Simulation summary

Compound	Symmetry	Functional	Result
Gd<sub>8</sub>Sn<sub>3</sub>O<sub>8</sub>	C2/m	r2SCAN	mean Bader effective charge Q<sub>B</sub> of Gd 1.94 e; mean Bader effective charge Q<sub>B</sub> of Sn -1.43 e; mean Bader effective charge Q<sub>B</sub> of O -1.40 e
Pt<sub>4</sub>Zn<sub>3</sub>Al	I4/mmm	r2SCAN	density of states at the Fermi level with spin-orbit coupling 0.19 per eV per atom; cohesive energy including spin-orbit coupling 4.30 eV per atom
NiSeO<sub>2</sub>	P1	r2SCAN+U	G 24.1 GPa; Young's modulus 61.2 GPa; Poisson ratio 0.27; D<sub>calc</sub> 4.78 g/cc; bulk modulus −V(∂P/∂V) 38.4 GPa; universal anisotropy index A^U 3.2
Li2O2	P-62m	r2SCAN	effective mass of conduction electrons within the a–b plane 14 m0; conduction-band effective mass along c 0.28 m0
δ-Ni2Al3	P-3m1	r2SCAN	reflectance at 450 nm 38 %; reflectance at 550 nm 44 %; reflectance at 633 nm 46 %; reflectance at 650 nm 46 %
CoU<sub>2</sub>O<sub>6</sub>	P321	r2SCAN+U	bulk modulus 151 GPa
Ca2Pt4GaSn3	P-4m2	r2SCAN	interband imaginary permittivity ε″ at 0.5 eV 89; interband imaginary permittivity ε″ at 0.75 eV 62; interband imaginary permittivity ε″ at 1 eV 35; interband imaginary permittivity ε″ at 1.25 eV 24; interband imaginary permittivity ε″ at 1.5 eV 18; interband imaginary permittivity ε″ at 2 eV 11
Ti<sub>6</sub>PdGe	Pm-3	r2SCAN	electron occupation of the 3d subshell per titanium atom 3.0; centre of gravity of the occupied Ti 3d states with respect to the Fermi energy -1.18 eV; electron occupation of the 4d subshell per palladium atom 9.1; centre of gravity of the occupied Pd 4d states with respect to the Fermi energy -3.89 eV; electron occupation of the 4s subshell per germanium atom 1.4; centre of gravity of the occupied Ge 4s states with respect to the Fermi energy -9.29 eV
MgZr<sub>6</sub>Zn<sub>2</sub>	C2/m	r2SCAN	(ρλ)_max (worst transport axis) 20.4 ×10⁻¹⁶ Ω m²
Ho<sub>11</sub>In<sub>6</sub>Si<sub>4</sub>	I4/mmm	r2SCAN	mean Bader effective charge Q<sub>B</sub> of Ho 1.43 e; mean Bader effective charge Q<sub>B</sub> of In -1.24 e; mean Bader effective charge Q<sub>B</sub> of Si -2.08 e
Ca3Ni2Pd7	R-3m	r2SCAN	total magnetic moment per atom 0.00 Bohr magnetons per atom
Y<sub>5</sub>NiS<sub>4</sub>	C2/m	r2SCAN	reflectance at 450 nm 26 %; reflectance at 550 nm 35 %; reflectance at 633 nm 45 %; reflectance at 650 nm 46 %